Formula	Space group	System	Method	Result
In2Al8P5Sb4As	Cm	-	MACE-MPA-0 (machine-learned potential)	E_form -0.33 eV atom⁻¹
ZnPt(001) slab	P2_13	9.7 Å slab	GGA-PBE	workfunction 4.85 eV